formula  theory  remark  result
Cu$_3$Sn (001) covered by VN (100)  r2SCAN+rVV10  -  work per unit area to separate the interface into two free surfaces 1.15 J m⁻²; minimum atom–atom distance between film and substrate 2.06 Å; work function difference (film minus the substrate) -0.98 eV
cubic HfO$_2$ (111) covered by LaMg (111)  r2SCAN+rVV10  this method failed a lab check: work of separation  work per unit area to separate the interface into two free surfaces 1.28 J m⁻²